Calculated properties

1. SrSc2HfO6 in R3: PBEsol stiffness matrix element C33 209.1 GPa, stiffness matrix element C44 63.98 GPa, VRH Poisson's ratio 0.303, longitudinal acoustic velocity (polycrystalline average) 6.440 km/s, polycrystalline shear wave velocity 3.425 km/s, Debye temperature derived from elastic moduli 488.5 K
2. CoAl4 in I4/m: PBEsol stiffness matrix element C33 199.1 GPa, stiffness matrix element C44 30.01 GPa, VRH Poisson's ratio 0.343, longitudinal acoustic velocity (polycrystalline average) 6.696 km/s, polycrystalline shear wave velocity 3.275 km/s, Debye temperature derived from elastic moduli 455.6 K
3. Ag2IrY3 in P-3m1: PBEsol stiffness matrix element C33 152.2 GPa, stiffness matrix element C44 34.15 GPa, direction-averaged ωp 4.740 eV, in-plane Drude plasma frequency 4.755 eV, Drude plasma frequency for light polarized along c 4.711 eV, product of resistivity and electron mean free path, averaged over directions 11.91 10⁻¹⁶ Ω m²
4. AlAgY in P-62m: PBEsol stiffness matrix element C33 111.9 GPa, stiffness matrix element C44 56.26 GPa, VRH Poisson's ratio 0.312, longitudinal acoustic velocity (polycrystalline average) 4.768 km/s, polycrystalline shear wave velocity 2.490 km/s, Debye temperature derived from elastic moduli 302.3 K
5. Al4CuIr2Pt in P4mm: PBEsol stiffness matrix element C33 246.3 GPa, stiffness matrix element C44 114.7 GPa, VRH Poisson's ratio 0.352
6. ZnCaN in P42/mmc: PBEsol stiffness matrix element C33 108.6 GPa, stiffness matrix element C44 41.05 GPa, direction-averaged ωp 5.126 eV, in-plane Drude plasma frequency 5.931 eV, Drude plasma frequency for light polarized along c 2.912 eV, product of resistivity and electron mean free path, averaged over directions 12.02 10⁻¹⁶ Ω m²
7. SrSi4O9 in P-6c2: PBEsol stiffness matrix element C33 311.7 GPa, stiffness matrix element C44 65.65 GPa, highest Γ-point phonon frequency of the simulation cell 1145 1/cm, VRH Poisson's ratio 0.277, longitudinal acoustic velocity (polycrystalline average) 8.286 km/s, polycrystalline shear wave velocity 4.602 km/s
8. GaV4C2As in P-6m2: PBEsol stiffness matrix element C33 330.0 GPa, stiffness matrix element C44 168.7 GPa, VRH Poisson's ratio 0.233, longitudinal acoustic velocity (polycrystalline average) 7.495 km/s, polycrystalline shear wave velocity 4.422 km/s, Debye temperature derived from elastic moduli 644.9 K
9. TiInNaF6 in P312: HISS stiffness matrix element C33 24.20 GPa, stiffness matrix element C44 6.76 GPa, VRH Poisson's ratio 0.353, longitudinal acoustic velocity (polycrystalline average) 3.210 km/s, polycrystalline shear wave velocity 1.530 km/s, Debye temperature derived from elastic moduli 195.8 K
10. CuPtLa2Ge2 in P-6m2: HSE06 stiffness matrix element C33 118.6 GPa, stiffness matrix element C44 40.89 GPa, VRH Poisson's ratio 0.300, longitudinal acoustic velocity (polycrystalline average) 4.160 km/s, polycrystalline shear wave velocity 2.225 km/s, Debye temperature derived from elastic moduli 261.1 K
11. AlTiSc2N in P4/mmm: PBEsol stiffness matrix element C33 281.0 GPa, stiffness matrix element C44 95.47 GPa, direction-averaged ωp 3.670 eV, in-plane Drude plasma frequency 3.697 eV, Drude plasma frequency for light polarized along c 3.614 eV, product of resistivity and electron mean free path, averaged over directions 13.19 10⁻¹⁶ Ω m²
12. In2SrBa2 in P-3m1: HSE06 stiffness matrix element C33 34.47 GPa, stiffness matrix element C44 10.56 GPa, VRH Poisson's ratio 0.306, longitudinal acoustic velocity (polycrystalline average) 2.425 km/s, polycrystalline shear wave velocity 1.281 km/s, Debye temperature derived from elastic moduli 121.2 K